Simulation summary

## ordered Cd0.4Zn0.6O [R3m], with the lattice vectors of Mg2Zn3O5
HSE06 results
theoretical E_g: 1.49 eV
measured: Cd0.4Zn0.6O (alloy, wurtzite, P63mc): optical gap 2.95 eV (direct, electrodeposited polycrystalline film, optical transmission)

## RuAl2 [Fddd], uniaxially strained by -1.5% along [010]
HISS results
theoretical min. direct gap: 1.928 eV
strain energy: 3.421 meV per atom
stress along the uniaxial loading direction (positive for tension): -5.526 GPa